Computed values

Dimethylbis(methylcyclopentadienyl)hafnium adsorbed on TiN(100) (clean surface) (A = 1.78 nm² per cell) was studied in r2SCAN+rVV10, where its minimum interatomic distance between H of the adsorbed molecule and Ti of the substrate surface equals 2.36 angstrom and its Q_Bader(adsorbate) equals -0.07 e. Within transition-state theory on optB88-vdW//r2SCAN+rVV10, the reaction N-H* + CCTBA → N-Co2(CO)6(C6H10·H)* (with further changes of bonds; CCTBA = dicobalt hexacarbonyl tert-butylacetylene) on a-Si3N4 with 4.3 NH2/nm² and 4.3 NH/nm² (1.16 nm² supercell, gas pressure 10 Pa) (remark: r2SCAN+rVV10 missed its lab check on sticking probabilities; a higher saddle may lie on the way; a lower path may exist; a lower, reacted state exists; its edge-sharing tetrahedra may be unusually reactive; one patch of a glass that a learned potential made; other bonds change too; the product can fall back, so it assumes a further step that takes 1 s; the slab has a lower form; with estimated vibrations) is found to have a log10 of the net turnover frequency in s⁻¹ at 150 °C, neglecting competing reactions of -13.6, a log10 of the net turnover frequency in s⁻¹ at 250 °C, neglecting competing reactions of -11.1, a log10 of the net turnover frequency in s⁻¹ at 350 °C, neglecting competing reactions of -10.5 and a log10 of the net turnover frequency in s⁻¹ at 450 °C, neglecting competing reactions of -10.9. The reaction O-H* + InCp → O-In* + CpH (InCp = (cyclopentadienyl)indium) at a full inhibitor layer of (dimethylamino)trimethylsilane (bound by SiMe3(NMe2) + H* → SiC3H9* + C2H7N; 2.5 per nm²) on amorphous HfO2 with 6.7 OH per nm² (1.19 nm² cell) was studied in ωB97M-V//r2SCAN+rVV10 (remark: not checked against measurements; one patch of a glass that a learned potential made), where its ΔE_TS (vs. separated reactants) equals 0.65 eV, its reaction barrier from the adsorbed state equals 1.42 eV, its shift of the transition-state energy by the inhibitor, inhibited less uninhibited surface, each at its best site equals 0.49 eV, its ΔE_r for forming the adsorbed products from the non-interacting reactants equals -0.55 eV and its E(separated products) − E(separated reactants) equals 0.05 eV. Within transition-state theory on optB88-vdW//r2SCAN+rVV10, the reaction Hf(NMe2)4 → C8H23HfN4* + H* (by C-H scission, on the surface's metal atoms; Hf(NMe2)4 = tetrakis(dimethylamido)hafnium) at a full inhibitor layer of aniline (bound by aniline → C6H6N* + ½ H2; 3.9 per nm²) on Mo(110), with half a layer of O in threefold hollows (2×1) (1.82 nm² cell, gas at 10 Pa) (remark: not checked against measurements; a product has no bond to the surface, and might desorb; assumes that the H is carried off; the inhibitors move aside, over an unknown barrier; with estimated vibrations) is found to have a log10 of the net turnover frequency in s⁻¹ at 150 °C, neglecting competing reactions of -15.8, a log10 of the net turnover frequency in s⁻¹ at 250 °C, neglecting competing reactions of -14.2 and a log10 of the net turnover frequency in s⁻¹ at 350 °C, neglecting competing reactions of -13.1.